DFT results

At the r2SCAN+U+rVV10 level, V3WO4(PO4)4 [P2] shows a NN P–O separation of 1.50 Å, a NN V–O separation of 1.58 Å and a NN W–O separation of 1.72 Å.